Computed values

TASK predicts that Zr3IrRh2Zn3 (space group P31m) has an electronic density of states near the Fermi level (within about 0.4 eV) of 0.653 states/eV per atom.

r²SCAN+SOC predicts that Ta substituting for Sc (15-fold site) in Sc2Ni12P7 (space group P-6) (1 in 4) has an electronic density of states near the Fermi level (within about 0.4 eV) of 0.487 states/eV per atom.

SCAN+rVV10 predicts that Ba substituting for Rb in Rb2AcOsO6 (space group Fm-3m) (1 in 8) has an electronic density of states near the Fermi level (within about 0.4 eV) of 0.549 states/eV per atom.

HISS predicts that AsGeLa<sub>4</sub>S<sub>2</sub> (space group P2/m, No. 10) has an electronic density of states near the Fermi level (within about 0.4 eV) of 0.213 states/eV per atom.

r²SCAN+SOC predicts that NpO<sub>2</sub>Se<sub>2</sub>Th (space group Imma, No. 74) (remark: doubtful) has an electronic density of states near the Fermi level (within about 0.4 eV) of 0.158 states/eV per atom.

DFT (r2SCAN) predicts that a substitutional Hf impurity at the Y site in Fe<sub>3</sub>RuY<sub>2</sub> (space group P6<sub>3</sub>/mmc, No. 194) (site fraction 1/12) has an electronic density of states near the Fermi level (within about 0.4 eV) of 0.745 states/eV per atom, a spin polarization ratio near the Fermi energy of -39.22 %, a net spin magnetisation per cell of 38.34 Bohr magnetons and a largest atomic spin magnetic moment of 2.545 Bohr magnetons.

HISS gives Fe<sub>4</sub>GaSc (space group F-43m, No. 216) an electronic density of states near the Fermi level (within about 0.4 eV) of 0.273 states/eV per atom, a spin polarization ratio near the Fermi energy of -13.08 % and a largest atomic spin magnetic moment of 3.037 Bohr magnetons.

hybrid DFT (HSE06) predicts that InLaNi (space group P31m, No. 157) has an electronic density of states near the Fermi level (within about 0.4 eV) of 0.567 states/eV per atom.